Calculated properties

According to LDA on r2SCAN+rVV10 geometries, a T-phase (P42/nmc) HfO2 (100) film with 8 layers of metal ions and vacuum on both sides (hkl in the 3.6 × 3.6 × 5.2 Å cell setting, O → 2 F substitution at a coverage of 3 per 37 Å² on each surface) (remark: not checked against measurements) has an energy of the crystal that it was cut from relative to the bulk monoclinic (P21/c) phase of 114.6 meV per cation.